First-principles data

Ba₃ScVO₆ [C2/c]
functional: DFT (r2SCAN)
net magnetic moment μ: 0.18 Bohr magnetons per atom

RhCo [R-3m]
functional: DFT (PBEsol)
net magnetic moment μ: 1.09 Bohr magnetons per atom

Cs2K4Ni2O5 [P42/mnm]
functional: DFT (r2SCAN)
net magnetic moment μ: 0.00 Bohr magnetons per atom

Li₃Mn₄NiO₈ [C2/m]
functional: DFT (r2SCAN)
net magnetic moment μ: 0.19 Bohr magnetons per atom

Cd₃Cu₅O₈ [Imm2]
functional: DFT-LDA
net magnetic moment μ: 0.00 Bohr magnetons per atom

VPd₅Br₂, freestanding sheet
functional: DFT (r2SCAN)
net magnetic moment μ: 0.14 Bohr magnetons per atom

Mn₂FeCo [P4/mmm], -2% [001] uniaxial strain
functional: LDA (VWN)
net magnetic moment μ: 1.71 Bohr magnetons per atom

HfZrVSe6 [P3m1]
functional: DFT (r2SCAN)
net magnetic moment μ: 0.22 Bohr magnetons per atom

Fe₄C [Pm-3m], AFM, alternating (111) planes
functional: DFT-LDA
remark: doubtful
net magnetic moment μ: 0.00 Bohr magnetons per atom

ZnFe₂Al₂O₇ [C2/c]
functional: DFT (r2SCAN)
net magnetic moment μ: 0.00 Bohr magnetons per atom

V₄CrN₅ [I4/m], same cell size and shape as Ti₄CrN₅
functional: DFT (PBEsol)
net magnetic moment μ: 0.04 Bohr magnetons per atom

GdFe2SiC [Cmcm]
functional: PBE+U
net magnetic moment μ: 1.23 Bohr magnetons per atom